Computed values

| Compound | System | Method | Remark | Energy change on splitting the molecule into two hydroxyl groups [eV] |
|---|---|---|---|---|
| single H2O inserted as an intact molecule or an OH pair into a low-density (5.24 g/cm³) a-InGaZnO₄ model | at a site beside a void where it rests at charge 0 as two hydroxyls, with O bonded to Zn at 2.11 Å, In at 2.19 Å, Zn at 2.23 Å, and O bonded to Zn at 1.95 Å, Zn at 1.95 Å | HSE06 | a learned potential made the glass; not checked against measurements, and a related check on crystals missed; one site in one model | -0.23 |